Formula & Symmetry & Method & Formation energy relative to the convex hull [meV/atom] & E_coh per atom [eV per atom] & ρ [g cm⁻³] \\
\hline
orthorhombic Li7OF5 & Cmcm, orthorhombic & DFT-r2SCAN & 52 & 4.25 & 2.51 \\